First-principles data

Calculations on the etch step (*Ge)(*GeH)(*Si)Si(OH) + H2O(g) + H2O(g) → (*GeH)(*Si)Si(OH)2 + *GeH + H2O(g) (H2O breaking the Si-Ge back bond, with a second H2O as the proton's relay) on dimer-reconstructed (100) face of Si₀.₅Ge₀.₅ with OH bound to each dimer's silicon atom and H to its germanium partner, alternating sides along the row (scission of the 2.39 Å bond at the Si center initially coordinated by one O (1.66 Å), one Si (2.36 Å) and two Ge (2.39, 2.47 Å), 1.22 nm² cell) with HSE06-D3(BJ)//r²SCAN+rVV10 with a ωB97M-V cluster correction (remark: r2SCAN+rVV10 missed its lab check on barriers; a higher saddle may lie on the way; a lower path may exist; one random arrangement of the alloy) yield a ΔE‡ relative to the adsorbed reactants of 1.91 eV, an energy of the transition state with respect to the infinitely separated reactants of 0.67 eV and an activation energy of the reverse reaction starting from the adsorbed products of 1.63 eV. Calculations on the transition state of the gas-phase ligand exchange Pt(MeCp)(CH3)3 + Si2H6 → PtH(MeCp)(CH3)2 + CH3SiH2SiH3 (singlet-state reaction) with ωB97X-D3(BJ) yield a Pt-C distance (breaking bond) of 2.14 Å, an order of the breaking platinum-carbon bond from Mayer analysis of 0.86, a Si-H distance (breaking bond) of 1.64 Å, an order of the breaking silicon-hydrogen bond from Mayer analysis of 0.50, a forming Pt–H bond length of 1.67 Å and a Mayer bond order (MBO) of the Pt–H bond being formed of 0.41. With optB88-vdW//r²SCAN+rVV10, we obtain for an inhibitor layer of FC6H4NH2 (bound by FC6H4NH2 + OH* → C6H5NF* + H2O) on amorphous Al₂O₃ with 7.2 OH per 100 Å² of surface (surface cell area 1.11 nm²) (remark: r2SCAN+rVV10 missed its lab check on layers' densities and losses; one patch of a glass that a learned potential made; the slab has a lower form) a mean reaction energy of the molecules added between 0 and 0.9 per nm² of -0.10 eV, a mean reaction energy of the molecules added between 0.9 and 1.8 per nm² of -0.11 eV and a mean reaction energy of the molecules added between 1.8 and 2.7 per nm² of 0.07 eV. With transition-state theory on ωB97M(2)//PBE0-D3(BJ), we obtain for the gas-phase reaction Bi(OiPr)3 → Bi(OH)(OiPr)2 + propene (remark: not checked against measurements) a log10(k∞/s⁻¹) at 200 °C of -13.1, a log10(k∞/s⁻¹) at 300 °C of -8.3 and a log10(k∞/s⁻¹) at 400 °C of -4.9. With HSE06 hybrid DFT, we obtain for F on O's site next to interstitial H in monoclinic HfO2 (space group P21/c) (charge +1, spin 1/2, on the O site with 3 Hf at a mean 2.08 Å, about C1 symmetry, nucleus: F with 3 Hf at 2.15 to 2.26 Å and 1 O at 2.47 Å, part of the defect, 3.9 Å from the atom with the most spin) (remark: this charge is never the stable one) an integrated spin magnetization in the atom's Voronoi volume of 0.001 electrons. Calculations on the surface reaction RhF₆(ads) + Si(ads) → RhF₅(ads) + SiF(ads) on Rh(111) with harmonic transition-state theory on rev-vdW-DF2 (remark: this method missed its lab check on barriers) yield a log₁₀(k1/s⁻¹), forward step, per site with θ = 1 for each adsorbed reactant, T = 200 °C of 13.0, a log₁₀(k1/s⁻¹), forward step, per site with θ = 1 for each adsorbed reactant, T = 300 °C of 12.9, a log₁₀(k1/s⁻¹), forward step, per site with θ = 1 for each adsorbed reactant, T = 400 °C of 12.8 and a lg(k_rev/s⁻¹) at 300 °C, site-normalised, unit coverages of -12.9. Calculations on CH3 adsorbed on bare Cu(111) (coverage 1.14 per nm², intact) with r²SCAN+rVV10 (remark: this method missed its lab check) yield an adsorption energy E_ads (negative = exothermic) of -1.68 eV. With r²SCAN+rVV10, we obtain for a 4-atom Au cluster on TiN(111), with a full layer of NH in the places of the next N (lowest flat-lying form) (remark: an idealized termination) a minimum intra-cluster Au-Au bond length of 2.56 Å, a shortest adsorbate–H(surface) distance of 2.15 Å, a net atomic charge summed over the cluster, Bader method of -0.95 e, a cluster-projected net spin moment, Hirshfeld scheme of 0.0 μB and an E_adh (vs. isolated cluster at its as-adsorbed geometry, positive if bound) of 3.46 eV. With B3LYP-D4/C-PCM, we obtain for the intermediate in the aqueous cleavage of the Zr-N bond of Zr(OH)3-NHZr(OH)3 (a cluster model of the oxidised surface of a nitride of Zr) by HF with H3O⁺ (3 further explicit waters, etchant at 1 mol/L, its parts already together, a path on which the metal first binds the new group; at this point: with the bond whole and a new group other than water on the metal) an internuclear distance of the scissile Zr–N bond to the leaving group of 2.331 Å, an internuclear separation R(Zr–F) of the new bond of 1.991 Å and an angle between the newly formed bond and the leaving-group bond of 85 degrees. With ωB97X-D3(BJ), we obtain for gaseous Fe(iPr-amd) (name: (N,N'-diisopropylacetamidinato)iron) (remark: a ground state's spin is unsure) a ZPE correction of 6.675 eV. Calculations on the etch step (*Si)(*SiH)2SiH + MeOH(g) → (*Si)(*SiH)2Si(OCH3) + H2(g) (MeOH replacing H) on Si(110) with a single hydrogen atom chemisorbed on each first-layer silicon atom (cell area 1.25 nm²) with r²SCAN+rVV10 yield a change in outward dipole moment per cell from the initial surface to the transition state of 0.39 e Å, a transition-state Hirshfeld charge of the reacting silicon atom of 0.13 e, a transition-state Hirshfeld charge of the reacting oxygen atom of -0.13 e and an outward surface dipole change per cell from before to after the step, with any gas-phase product removed of 0.17 e Å. With ωB97M-V//ωB97X-D3(BJ), we obtain for the reactant complex of the gas-phase ligand exchange Co(CH2CHCH2)(CO)3 + Al(CH3)2Cl → CoCl(CO)3 + Al(CH2CHCH2)(CH3)2 (singlet) (remark: not checked against measurements) a ΔH_298 with respect to the isolated reactants of -40.5 kJ/mol.